First-principles data

Calculations on gaseous GaCl(NEt2) (name: chloro(diethylamido)gallium) with B2GP-PLYP-D3(BJ)//ωB97X-D3(BJ) (remark: not checked against measurements; the ion is at best metastable) yield an AIE of 6.69 eV.

With ωB97M-V//ωB97X-D3(BJ), we obtain for gaseous GaCl(OPh) (name: chloro(phenoxo)gallium) (remark: not checked against measurements) an adiabatic ionization energy (rearranged cation) of 7.37 eV.

With PBE0-D3(BJ)//ωB97X-D3(BJ), we obtain for gaseous OsOF (name: fluorooxoosmium) (remark: not checked against measurements; a ground state's spin is unsure) an AIE of 9.53 eV.

With ωB97M-V//ωB97X-D3(BJ), we obtain for gaseous RuCp (name: (cyclopentadienyl)ruthenium) (remark: not checked against measurements) an AIE of 5.74 eV and an EA_v of 0.32 eV.

With CCSD(T)//ωB97X-D3(BJ), we obtain for gaseous AsFCl2 (name: dichlorofluoroarsine) (remark: not checked against measurements) an AIE of 10.82 eV, an adiabatic electron affinity of 1.55 eV and a vertical electron detachment energy of the anion of 3.73 eV.

Calculations on gaseous IrO2I2 (name: diiododioxoiridium) with B2GP-PLYP-D3(BJ)//ωB97X-D3(BJ) (remark: not checked against measurements; spin-contaminated) yield an adiabatic ionization energy (rearranged cation) of 8.31 eV and an adiabatic electron affinity of 4.47 eV.

With B2GP-PLYP-D3(BJ)//ωB97X-D3(BJ), we obtain for gaseous NiCl2(py) (name: dichloro(pyridine)nickel) (remark: not checked against measurements; a ground state's spin is unsure) an AIE of 9.49 eV.

With ωB97M-V//ωB97X-D3(BJ), we obtain for gaseous Fe(CO)2(NCMe) (name: (acetonitrile)dicarbonyliron) (remark: not checked against measurements; a ground state's spin is unsure) an AIE of 5.52 eV.

With ωB97M-V//ωB97X-D3(BJ), we obtain for gaseous IrF4 (name: iridium tetrafluoride) (remark: not checked against measurements; a ground state's spin is unsure) an AIE of 12.26 eV.

Calculations on gaseous ReO2Cl2 (name: dichlorodioxorhenium) with ωB97M-V//ωB97X-D3(BJ) (remark: not checked against measurements) yield an AIE of 9.03 eV, an EA_v of 2.65 eV, an adiabatic electron affinity of 3.03 eV and a vertical electron detachment energy of the anion of 3.39 eV.

With r2SCAN-D4//ωB97X-D3(BJ), we obtain for gaseous CuCp(SMe2) (name: (cyclopentadienyl)(dimethyl sulfide)copper) (remark: not checked against measurements) an AIE of 6.67 eV and an adiabatic electron affinity (anion is a weakly bound complex of fragments) of 0.27 eV.

Calculations on gaseous TiCl2(NHtBu) (name: (tert-butylamido)dichlorotitanium) with ωB97M-V//ωB97X-D3(BJ) (remark: not checked against measurements) yield an adiabatic ionization energy (rearranged cation) of 7.57 eV.

Calculations on gaseous SiH2(StBu) (name: (tert-butanethiolato)dihydridosilicon) with ωB97M-V//ωB97X-D3(BJ) (remark: not checked against measurements) yield an AIE of 6.58 eV.

With r2SCAN-D4//ωB97X-D3(BJ), we obtain for gaseous FeCp(CO) (name: carbonyl(cyclopentadienyl)iron) (remark: a ground state's spin is unsure) an AIE of 7.41 eV.

Calculations on gaseous TiCl2(NH2) (name: amidodichlorotitanium) with CCSD(T)//ωB97X-D3(BJ) (remark: not checked against measurements) yield an AIE of 8.00 eV, an EA_v of 0.78 eV, an adiabatic electron affinity of 1.16 eV and a vertical electron detachment energy of the anion of 1.76 eV.

With CCSD(T)//ωB97X-D3(BJ), we obtain for gaseous Ru(Me-amd) (name: (N,N'-dimethylacetamidinato)ruthenium) (remark: not checked against measurements; a ground state's spin is unsure) an AIE of 5.73 eV, an EA_v of 0.58 eV and an adiabatic electron affinity of 0.69 eV.

With r2SCAN-D4//ωB97X-D3(BJ), we obtain for gaseous RuMe (name: methylruthenium) (remark: not checked against measurements; a ground state's spin is unsure) an AIE of 7.46 eV.

Calculations on gaseous TiClBr3 (name: tribromochlorotitanium) with B2GP-PLYP-D3(BJ)//ωB97X-D3(BJ) (remark: not checked against measurements) yield an AIE of 10.36 eV, an EA_v of 2.12 eV, an adiabatic electron affinity of 2.63 eV and a vertical electron detachment energy of the anion of 2.91 eV.

With ωB97M-V//ωB97X-D3(BJ), we obtain for gaseous AlMeI (name: iodo(methyl)aluminium) an AIE of 6.61 eV.

Calculations on gaseous CuO (name: copper monoxide) with ωB97M-V//ωB97X-D3(BJ) yield an AIE of 9.28 eV.

Calculations on gaseous Fe(CO)2 (name: dicarbonyliron) with ωB97M-V//ωB97X-D3(BJ) (remark: unsure, as CCSD(T) disagrees) yield an AIE of 6.28 eV.

With r2SCAN-D4//ωB97X-D3(BJ), we obtain for gaseous NiFCl (name: chlorofluoronickel) (remark: not checked against measurements; a ground state's spin is unsure) an AIE of 11.24 eV.

With PBE0-D3(BJ)//ωB97X-D3(BJ), we obtain for gaseous ZrO (name: zirconium monoxide) (remark: a ground state's spin is unsure) an AIE of 6.71 eV.

With PBE0-D3(BJ)//ωB97X-D3(BJ), we obtain for gaseous RuO2Cl2 (name: dichlorodioxoruthenium) (remark: not checked against measurements) an AIE of 10.10 eV, an EA_v of 3.06 eV, an adiabatic electron affinity of 3.51 eV and a vertical electron detachment energy of the anion of 3.74 eV.

Calculations on gaseous AlMe(GeH3) (name: (germyl)(methyl)aluminium) with ωB97M-V//ωB97X-D3(BJ) (remark: not checked against measurements) yield an AIE of 6.09 eV.

Calculations on gaseous AlI2 (name: aluminium diiodide) with CCSD(T)//ωB97X-D3(BJ) yield an AIE of 7.15 eV.

With CCSD(T)//ωB97X-D3(BJ), we obtain for gaseous EtCp (name: ethylcyclopentadienyl radical) (remark: a ground state's spin is unsure) an AIE of 8.01 eV.

Calculations on gaseous GeH2F2 (name: difluorogermane) with CCSD(T)//ωB97X-D3(BJ) (remark: not checked against measurements) yield an AIE of 12.24 eV, an adiabatic electron affinity of 0.01 eV and a vertical electron detachment energy of the anion of 2.46 eV.

With PBE0-D3(BJ)//ωB97X-D3(BJ), we obtain for gaseous SiH2Cl (name: chlorosilyl radical) an AIE of 7.98 eV.

With CCSD(T)//ωB97X-D3(BJ), we obtain for gaseous CFClBr (name: bromochlorofluoromethyl radical) an AIE of 8.10 eV.

Calculations on gaseous AsH(SH) (name: hydrido(sulfanyl)arsenic) with ωB97M-V//ωB97X-D3(BJ) (remark: not checked against measurements) yield an AIE of 8.02 eV.

Calculations on gaseous CI4 (name: tetraiodomethane) with PBE0-D3(BJ)//ωB97X-D3(BJ) (remark: not checked against measurements) yield an adiabatic ionization energy (rearranged cation) of 8.78 eV, an EA_v of 1.75 eV, an adiabatic electron affinity of 2.34 eV and a vertical electron detachment energy of the anion of 2.39 eV.